DFT (PBEsol) predicts that the P21/c monoclinic phase of HfO2 with Sc dopants on 12.5% of cation sites and Nb co-dopants on 12.5% (stress-free, one quasi-random Hf24Sc4Nb4O64 cell) (remark: not checked against measurements) has a shortest edge length of the pseudo-cubic unit cell of 5.073 Å, an intermediate edge length of the pseudocubic cell of 5.154 Å and a long-axis lattice parameter of the pseudocubic cell of 5.249 Å.